Calculated properties

Calculations on LiHf₂Cl₆ in #162 (at 1.5 GPa) with OFR2 yield a calculated band gap of 0.00 eV.
With M06-2X, we obtain for InGaTeS in #6 (Pm order with 100% unlike pairs) a calculated band gap of 3.50 eV.
Calculations on Ni₅GaSe₂ in #139 (-3% biaxial strain in the (001) plane, other dimensions held) with r²SCAN+rVV10 yield a calculated band gap of 0.00 eV.
With DD-RSH-CAM, we obtain for PF3 in Ama2 a calculated band gap of 10.94 eV.